Simulation summary

- Be3ZnTe3S in R3m: DFT-HSE06 energy of mixing from Be3ZnTe4 and Be3ZnS4 in the P-43m structure 63.13 meV/atom